First-principles data

According to HSE06, Be2Zn3Se4Te (R3m, no. 160) (-2% biaxial strain in the (11-20) plane) has a lowest q = 0 optical phonon frequency ν_opt (minus sign if imaginary) of 40.06 cm^-1.
At the r2SCAN level, Cu3N (P6322) shows a formation enthalpy of 0.4 eV per atom. Experiment gives Cu3N (Pm-3m) a formation enthalpy of 17.8 kcal/mol (298 K).